First-principles data

hybrid DFT (HSE06) predicts that C5H3NO5 (space group C2/c, monoclinic) has a computed smallest valence-to-conduction band separation at the same k-point of 3.30 eV and a bandgap calculated with spin–orbit coupling (SOC) of 3.30 eV.

DFT (r2SCAN) predicts that La2MnNi3Sb4 (space group P-4m2, tetragonal) has a first-neighbor distance r(Ni–Sb) of 2.55 Å, a first-neighbor distance r(Mn–Sb) of 2.67 Å and a first-neighbor distance r(La–Sb) of 3.40 Å.

r²SCAN with spin–orbit coupling predicts that C6H10N2S2 (space group C2/c, monoclinic) has a spin splitting of the valence band of 0.00 meV, a VB spin-splitting coefficient α of 0.00 eV Å, a spin-splitting energy ΔE (CB) of 0.00 meV and a spin-splitting strength α in the conduction band of 0.00 eV Å.

DFT (r2SCAN) predicts that CrRh3 (space group Pmmn, orthorhombic) has a heat of formation of -0.11 eV/atom.

hybrid DFT (HSE06) gives InAlCr2O6 (space group R3) a computed smallest valence-to-conduction band separation at the same k-point of 4.35 eV.

DFT (r2SCAN) predicts that Mn10Ge3Si3 (space group P-62m, hexagonal) has a nearest-neighbour spacing d(Mn–Mn) of 2.41 Å, a first-neighbor distance r(Mn–Si) of 2.45 Å and a first-neighbor distance r(Mn–Ge) of 2.46 Å.

r²SCAN+rVV10 gives LaPtTe (space group C2/m, monoclinic) a ħω_p of 0.45 eV, a vF,rms of 2.62 ×10⁵ m/s, an electrical resistivity times electron MFP of 663 ×10⁻¹⁶ Ω m², a minimum unscreened plasma frequency of 0.38 eV, a maximum plasma frequency of 0.50 eV and a best-axis ρλ of 566 ×10⁻¹⁶ Ω m².

DFT (r2SCAN) predicts that Cr2AlB2 (space group P4/mbm, tetragonal) has an ε2 at 3 eV excluding the intraband (Drude) term of 15 and an ε2 at 5 eV excluding the intraband (Drude) term of 15.

DFT (r2SCAN) predicts that SmCo2B2 (space group I4/mmm) has an ε2 at 0.5 eV excluding the intraband (Drude) term of 18, an ε2 at 0.75 eV excluding the intraband (Drude) term of 18, an ε2 at 1 eV excluding the intraband (Drude) term of 30, an ε2 at 1.25 eV excluding the intraband (Drude) term of 24, an ε2 at 1.5 eV excluding the intraband (Drude) term of 20 and an ε2 at 2 eV excluding the intraband (Drude) term of 16.

DFT (r2SCAN) predicts that Sr3ZnRhO6 (space group R-3c, rhombohedral) has a Pugh's ductility index (B/G) of 2.23, a P-wave velocity VP of 5.66 km/s, a transverse wave speed cT of 3.00 km/s, an average elastic wave velocity vm of 3.35 km/s, a Debye temperature θD of 419 K and a κ_min of 1.1 W/(m K).

DFT (r2SCAN) predicts that SrSn (space group Pnma, orthorhombic) has a strontium 4d density of states at the Fermi energy per eV per strontium atom of 0.35, a tin 5s density of states at the Fermi energy per eV per tin atom of 0.023 and a tin 5p density of states at the Fermi energy per eV per tin atom of 0.20.

DFT (r2SCAN) gives YZr2Ga4 (space group I4/mmm, tetragonal) a reflectivity for light of wavelength 450 nm of 50 %, a reflectivity for light of wavelength 550 nm of 47 %, a reflectivity for light of wavelength 633 nm of 44 % and a reflectivity for light of wavelength 650 nm of 44 %.